Simulation summary

Compound & Symmetry & Theory & Energy of formation [eV per atom] \\
\hline
PdGeBi & C2/m, no. 12 & MACE-MPA-0 (machine-learned potential) & -0.22 \\